formula, symmetry, functional, result
Rb2UCl5, "Pnma, No. 62", r2SCAN+U, DOS-weighted average of E − E_VBM over occupied Cl 3p states -3.89 eV
ThRu4B4, "I4_1/acd, No. 142", r2SCAN, Fermi-level DOS including spin-orbit effects 0.11 per eV per atom